{"compound": "orthorhombic AuK4H3", "space_group": "Fmmm, No. 69", "method": "PBEsol", "remark": "doubtful", "average electron effective mass [m0]": 0.46}
{"compound": "tetragonal Fe2Cu2Sr3O5S2", "space_group": "I4/mmm, No. 139", "system": "under biaxial strain of +2% in the (001) plane, other dimensions fixed", "method": "r2SCAN", "density of states N(E) averaged over approximately EF ± 0.4 eV [states/eV per atom]": 0.254, "spin polarization near EF [%]": -41.88, "max. atomic spin moment ms [Bohr magnetons]": 3.969, "elastic strain energy [meV/atom]": 9.757, "average in-plane stress (σxx + σyy)/2 (tensile > 0) [GPa]": 5.229}
{"compound": "trigonal Cu2Mg2Ba3As4", "space_group": "P-3m1, No. 164", "system": "ε_[11-20] = -1%, uniaxial", "method": "PBEsol+D3", "remark": "doubtful: the gap is so narrow that the bands may be crossed or inverted", "calculated E_gap [eV]": 0.1}
{"compound": "monoclinic AgRhP2O8", "space_group": "C2/m, No. 12", "system": "+1% (001) biaxial strain", "method": "r2SCAN", "V/N [Å^3/atom]": 12}
{"compound": "WMo3S7Te", "space_group": "Pm", "method": "SevenNet-0 (machine-learned potential)", "remark": "doubtful: it includes the strain energy of another functional's geometry", "ΔHf [eV atom⁻¹]": -0.8}
{"compound": "hexagonal ZrSiC2", "space_group": "P6_3mc, No. 186", "method": "LDA", "average electron effective mass [m0]": 0.45}
{"compound": "hexagonal ZnNi6Mn", "space_group": "P-6m2, No. 187", "method": "OFR2", "density of states N(E) averaged over approximately EF ± 0.2 eV [states/eV per atom]": 0.846, "spin polarization near EF [%]": -44.42, "max. atomic spin moment ms [Bohr magnetons]": 3.379}
{"compound": "B1 NpS", "system": "+1.6% (001) biaxial strain", "method": "HSE06", "calculated E_gap [eV]": 0.0}
{"compound": "Fe7Co", "space_group": "Fm-3m", "method": "HSE06", "density of states N(E) averaged over approximately EF ± 0.2 eV [states/eV per atom]": 0.656, "spin polarization near EF [%]": -63.50, "max. atomic spin moment ms [Bohr magnetons]": 3.186}
{"compound": "Ta7Ge", "space_group": "Pm-3", "method": "WC", "density of states N(E) averaged over approximately EF ± 0.2 eV [states/eV per atom]": 0.776}
{"compound": "cubic HgKCl3", "space_group": "Pm-3m, No. 221", "method": "LDA+SOC", "remark": "doubtful: it includes the strain energy of another functional's geometry", "ΔHf [eV atom⁻¹]": -1.2, "expt.": "HgKCl3 (phase not stated): formation enthalpy = -671.1 kJ/mol"}
{"compound": "Hg5CdS3Se3", "space_group": "P3m1", "method": "Stillinger-Weber (force field)", "polycrystalline shear modulus in the Voigt-Reuss-Hill approximation [GPa]": 23.31, "aggregate Young's modulus Y (VRH) [GPa]": 61.85, "C11 [GPa]": 92.98, "C12 [GPa]": 45.42, "C13 [GPa]": 40.52, "C33 [GPa]": 95.93}
{"compound": "Ba3ZnAlSn2", "space_group": "Imm2", "method": "r2SCAN", "V/N [Å^3/atom]": 36}
{"compound": "monoclinic GaInCo4Y4", "space_group": "C2, No. 5", "system": "FM spin arrangement", "method": "HSE06", "magnetic moment [Bohr magnetons per atom]": 0.6}
{"compound": "monoclinic Pb7S5Se2", "space_group": "C2/m, No. 12", "system": "+3% (001) biaxial strain", "method": "HSE06", "calculated min. direct gap [eV]": 0.925, "elastic strain energy [meV/atom]": 13.92, "average in-plane stress (σxx + σyy)/2 (tensile > 0) [GPa]": 2.630}
{"compound": "cubic Ga4AsBi3", "space_group": "P-43m, No. 215", "method": "LDA", "V/N [Å^3/atom]": 28}